First-principles data

1. orthorhombic NbKO3: DFT-PBEsol (remark: doubtful) reciprocal of the direction-averaged inverse hole effective mass 1.592 m_e
2. Mg3Cd3SeSTe4 (Cm), 1 + 1 superlattice: HLE16 reciprocal of the direction-averaged inverse hole effective mass 0.551 m_e
3. hexagonal MgPbSeTe (P63mc, No. 186): GLLB-SC reciprocal of the direction-averaged inverse hole effective mass 0.612 m_e
4. tetragonal ordered LiTa0.5Nb0.5FeSn (P-4m2, No. 115), (1+1) SL: HLE16 reciprocal of the direction-averaged inverse hole effective mass 1.153 m_e
5. rhombohedral ordered HfAuIn0.5Ga0.5 (R3m, No. 160), (1+1) SL: DFT (LDA) reciprocal of the direction-averaged inverse hole effective mass 0.749 m_e
6. rhombohedral LaRbS2 (R-3m, No. 166): PBEsol+SOC reciprocal of the direction-averaged inverse hole effective mass 0.786 m_e
7. HfZrO4 (Pm), 1 + 1 superlattice: HLE17 (remark: doubtful) reciprocal of the direction-averaged inverse hole effective mass 2.837 m_e
8. monoclinic ordered Mg0.25Cd0.25Zn0.25Hg0.25Se (Pm, No. 6), (2+2) SL: vdW-DF-C09 (remark: doubtful) reciprocal of the direction-averaged inverse hole effective mass 0.223 m_e
9. monoclinic ordered AlSiSb0.5P0.5 (Pm, No. 6), (1+1) SL: hybrid DFT (HSE06) reciprocal of the direction-averaged inverse hole effective mass 0.269 m_e
10. monoclinic ordered Sc0.5Al0.25Ga0.25N (Pm, No. 6), (1+1) SL: hybrid DFT (HSE06) (remark: doubtful) reciprocal of the direction-averaged inverse hole effective mass 1.244 m_e
11. monoclinic Hg2Cd2Mg2S4TeSe (Cm, No. 8), (2+2) SL: hybrid DFT (HSE06) reciprocal of the direction-averaged inverse hole effective mass 0.387 m_e
12. orthorhombic Ag2SiTeSe2 (Cmc21, No. 36): LAK (remark: doubtful) reciprocal of the direction-averaged inverse hole effective mass 0.633 m_e
13. orthorhombic PbSnSb2O4ICl (Amm2, No. 38), (1+1) SL: MS2 reciprocal of the direction-averaged inverse hole effective mass 1.062 m_e
14. triclinic Bi2LuYO8 (P-1, No. 2), (2+2) SL: hybrid DFT (HSE06) (remark: doubtful: the cell may not be fully relaxed) reciprocal of the direction-averaged inverse hole effective mass 3.823 m_e
15. hexagonal BaKSb (P63/mmc, No. 194): DFT-PBEsol (remark: doubtful: the gap is so narrow that the bands may be inverted) reciprocal of the direction-averaged inverse hole effective mass 0.156 m_e
16. orthorhombic ordered PbSbO2I0.5Cl0.5 (Amm2, No. 38): MS2 reciprocal of the direction-averaged inverse hole effective mass 1.941 m_e
17. rhombohedral CuCNSe (R3m, No. 160): PBEsol+D3(BJ) reciprocal of the direction-averaged inverse hole effective mass 0.568 m_e
18. monoclinic ordered Mg0.5Cd0.5S0.25Se0.75 (Cm, No. 8): GLLB-SC reciprocal of the direction-averaged inverse hole effective mass 0.474 m_e
19. trigonal ordered Cs0.5K0.5BaSb (P-3m1, No. 164), (1+1) SL: vdW-DF-C09 reciprocal of the direction-averaged inverse hole effective mass 0.154 m_e, arithmetic mean of the Voigt and Reuss shear moduli 17.01 GPa, VRH Young's modulus 42.09 GPa, maximum phonon frequency at Γ (simulation cell) 117.5 1/cm, VRH Poisson's ratio 0.238, isotropic aggregate VP 3.162 km/s
20. monoclinic Cd3Mg3Se2Te4 (Cm, No. 8): DFT-PBEsol reciprocal of the direction-averaged inverse hole effective mass 0.277 m_e
21. monoclinic ordered CaMg2Se1.5S1.5 (P2/c, No. 13), (2+2) SL: SCAN reciprocal of the direction-averaged inverse hole effective mass 0.516 m_e
22. trigonal Ag2LuYTe4 (P-3m1, No. 164), (1+1) SL: SCAN reciprocal of the direction-averaged inverse hole effective mass 0.233 m_e
23. tetragonal CdCaSi2O6 (P4/mmm, No. 123), (1+1) SL: DFT (r2SCAN) reciprocal of the direction-averaged inverse hole effective mass 1.127 m_e
24. tetragonal ordered Sn0.125Ge0.125Si0.75 (I-4, No. 82), (3+3) SL: DFT-PBEsol reciprocal of the direction-averaged inverse hole effective mass 0.186 m_e
25. monoclinic Li2RbTlTeSe (Pm, No. 6), (4+4) SL: DFT-PBEsol reciprocal of the direction-averaged inverse hole effective mass 0.590 m_e
26. YLuNb2O8 (C2), 1 + 1 superlattice: DFT-PBEsol reciprocal of the direction-averaged inverse hole effective mass 1.753 m_e
27. rhombohedral Au3RbKCsAs2 (R-3m, No. 166), (2+2) SL: DFT-PBEsol (remark: doubtful) reciprocal of the direction-averaged inverse hole effective mass 0.522 m_e
28. orthorhombic ordered ZnS0.5Te0.25Se0.25 (P2221, No. 17), (2+2) SL: SCAN+rVV10 reciprocal of the direction-averaged inverse hole effective mass 0.336 m_e
29. CsAuSe2 (P4/mbm): DFT-PBEsol reciprocal of the direction-averaged inverse hole effective mass 0.947 m_e
30. Na2SrS2 (P-3m1): SOGGA reciprocal of the direction-averaged inverse hole effective mass 0.828 m_e
31. monoclinic ordered Zn0.5Cd0.5S0.5Se0.25Te0.25 (C2, No. 5), (1+1) SL: DFT-PBEsol reciprocal of the direction-averaged inverse hole effective mass 0.237 m_e, median optical transition energy 4.885 eV
32. orthorhombic ordered Mg0.75Zn0.25Se0.5Te0.5 (Pmm2, No. 25): DFT-PBEsol (remark: doubtful) reciprocal of the direction-averaged inverse hole effective mass 0.369 m_e